Calculated properties

| Formula | Case | Functional | Remark | Reaction enthalpy at 298 K [eV] |
|---|---|---|---|---|
| reaction MoCp(CO)2(NO)(g) + 4/9 (CH3)2NNH2(g) → Mo(s) + 5/6 CpH(g) + 4/9 CH3NCH2(g) + 3/2 CO2(g) + 4/3 HCN(g) + 1/18 N2(g) | - | ωB97M-V with measured sublimation enthalpies | this method missed its lab check | -1.54 |
| reaction Rh(acac)(CO)2(g) + 1/2 H2(g) → Rh(s) + CH3CCH(g) + CH2CO(g) + 2 CO(g) + H2O(g) | acac: acetylacetonate | ωB97M-V with measured sublimation enthalpies | this method missed its lab check | 2.94 |
| reaction Ru(Me-amd)2(CO)2(g) + 2 H2O(g) → Ru(s) + 2 CH3NC(CH3)NCH2(g) + 2 CO2(g) + 3 H2(g) | Me-amd: N,N'-dimethylacetamidinate | ωB97M-V with measured sublimation enthalpies | this method missed its lab check | 2.29 |
| reaction Ir(MeCp)(cod)(g) + 7 N2H4(g) → Ir(s) + 14 HCN(g) + 33/2 H2(g) | cod: 1,5-cyclooctadiene | ωB97M(2) with measured sublimation enthalpies | the same calculation in ωB97M-V missed its lab check | 11.75 |
| net deposition reaction Ni(CH2CHCH2)2 (g) + 2 SiH3N(CH3)2 (g) -> NiSi2 (s) + 2 CH3CHCH2 (g) + 2 CH3NCH2 (g) + 3 H2 (g) | - | ωB97M(2) with measured sublimation enthalpies and rev-vdW-DF2's formation energy of the solid | the same calculation in ωB97M-V missed its lab check | 0.91 |